First-principles data

Within LAK on r2SCAN geometries, an O atom (bonded to 3 Ga; 3.74 Å from the defect) at interstitial H (charge -1; as a hydroxyl; nearest metals Ga at 2.3 Å, Zn at 2.8 Å, Ga at 3.0 Å, Ga at 3.1 Å and Ga at 3.1 Å) in amorphous oxide of Ga and Zn in the atomic ratio 5:1 (remark: such values missed their lab check; a learned potential made the glass; metals trap two of the electrons, and in HSE06 such forms are almost never as stable as charge +1) is found to have a ¹⁷O quadrupole coupling constant (C_Q) of 6.54 MHz.
the reaction CH₂(g) + e⁻ → CH⁺(g) + H(g) + 2e⁻ was studied in r2SCAN-D4//ωB97X-D3(BJ) (remark: not checked against measurements), where its thermochemical threshold at 0 K equals 15.64 eV.